LAK ΔSCF on r2SCAN geometries predicts that an In atom (neighbours O at 2.06, 2.19, 2.24 and 2.32 Å; H at 1.73 Å; nearest metal Zn at 2.94 Å; 1.73 Å from the defect) at an O vacancy with one H 4.3 Å away (charge +1; as H on metal; the missing O was bonded to 3 Ga and 1 Zn; the metals nearest to the vacant site are Ga at 2.1 Å, Zn at 2.2 Å, Ga at 2.4 Å, Ga at 2.5 Å and Ga at 3.1 Å) in InGaZnO4 in a low-density amorphous state at 5.53 g/cm³ (remark: not checked against measurements; a learned potential made the glass; the structure isn't a minimum in HSE06; without the cell's charged background, about 0.2 eV higher per unit of positive charge) has an In 3d binding energy relative to the average for indium in the defect-free film of 0.21 eV.

HSE06 ΔSCF on r2SCAN geometries predicts that an In atom (neighbours O at 2.03, 2.05, 2.11 and 2.12 Å; nearest metal Zn at 3.15 Å; 2.53 Å from the defect) at interstitial H (charge +1; as a hydroxyl; nearest metals In at 2.5 Å, In at 2.7 Å, In at 2.8 Å, Zn at 2.9 Å and Zn at 3.1 Å) in In-Ga-Zn oxide (amorphous, 2:1:3 metal atomic ratio) (remark: not checked against measurements; a learned potential made the glass; without the cell's charged background, about 0.2 eV higher per unit of positive charge) has an In 3d binding energy relative to the average for indium in the defect-free film of 0.67 eV.

HSE06 ΔSCF on r2SCAN geometries gives an In atom (neighbours O at 2.06, 2.09, 2.09, 2.09 and 2.28 Å; nearest metal In at 3.25 Å; 2.26 Å from the defect) at an O vacancy (charge +2; the missing O was bonded to 3 In and 1 Zn; nearest metals In at 2.3 Å, In at 2.3 Å, In at 2.6 Å, Zn at 2.7 Å and In at 3.3 Å) in amorphous In-Zn oxide (In:Zn = 2:1) (remark: not checked against measurements; a learned potential made the glass; includes a lasting rearrangement of the glass; without the cell's charged background, about 0.2 eV higher per unit of positive charge) an In 3d binding energy relative to the average for indium in the defect-free film of 0.13 eV.

HSE06 ΔSCF on r2SCAN geometries gives an In atom (with a share of the trapped electrons; neighbours O at 2.12, 2.14, 2.22 and 2.25 Å; nearest metal In at 3.16 Å; 2.46 Å from the defect) at interstitial H (charge -1; as a hydroxyl; nearest metals In at 2.5 Å, In at 2.7 Å, In at 2.8 Å, In at 2.9 Å and In at 2.9 Å) in amorphous In2O3 (a-In2O3) (remark: not checked against measurements; a learned potential made the glass; it may ionize in a larger cell; metals trap two of the electrons, and in HSE06 such forms are almost never as stable as charge +1; includes a lasting rearrangement of the glass; without the cell's charged background, about 0.2 eV higher per unit of positive charge) an In 3d binding energy relative to the average for indium in the defect-free film of -0.48 eV.